Computed values

Ta2O5(110) with a Fe(110) overlayer; r²SCAN+rVV10; film–substrate separation 1.76 Å
LaInO3(001) with a Pd(111) overlayer; r²SCAN+rVV10 (remark: this method failed a lab check: a work of adhesion's change between two substrates); W_sep 1.67 J m-2; work of adhesion Wad (at most 2γ_metal) 1.67 J m-2; equilibrium wetting angle θeq 97 degrees
AlSb/AlxGa1−xSb (x = 0.6875) heterostructure on GaSb(001); HSE06+SOC; conduction band offset ΔEc (positive if lower in AlSb) 0.024 eV; valence band offset ΔEv (positive if lower in Al0.6875Ga0.3125Sb) -0.144 eV; calculated bandgap of AlSb 1.456 eV; calculated bandgap of Al0.6875Ga0.3125Sb 1.335 eV
orthorhombic Sr3Sn2O7(100)/rhombohedral BaTiO3(11-20); r²SCAN+rVV10; W_sep 0.70 J m-2; closest atomic contact across the interface 2.42 Å; interfacial dipole shift -0.69 eV
Pm-3m LaMg(110) on Cmcm ZrGe2(021); r²SCAN+rVV10; W_sep 2.50 J m-2; closest atomic contact across the interface 2.67 Å; work function difference (LaMg minus ZrGe2) -1.35 eV
rhombohedral Bi3Se4(0001)/cubic SiGe(110); r²SCAN+rVV10; closest atomic contact across the interface 2.26 Å; interfacial dipole shift 0.01 eV
La5Si3/Si(111) interface, with interfacial Ir; r2SCAN meta-GGA; interfacial energy γ -0.36 J m-2
Pt3Sn on AlAs(001); r²SCAN with HSE06 band edges (remark: this method failed its lab check); n-type Schottky barrier height 1.01 eV; p-type Schottky barrier height 0.99 eV
VSi2/Si(100) interface, with interfacial In; r²SCAN with HSE06 band edges (remark: this method failed its lab check); n-type Schottky barrier height 0.65 eV; p-type Schottky barrier height 0.47 eV
V2Ga5 on AlN(0001); r²SCAN with HSE06 band edges (remark: this method failed its lab check); n-type Schottky barrier height 2.75 eV; p-type Schottky barrier height 2.86 eV
crystalline HfTaC2 on an a-Al2O3 substrate, with 4.5 interfacial O atoms per nm²; r²SCAN with HSE06 band edges (remark: a learned potential made the glass; doubtful); p-type Schottky barrier height 4.377 eV
cubic HfN(100)/orthorhombic AlInN2(010) [wurtzite (10-10)]; r²SCAN+rVV10 with HSE06 band edges (remark: this method failed a lab check: a barrier's change between two metals on one substrate); n-type Schottky barrier height 0.45 eV; p-type Schottky barrier height 2.07 eV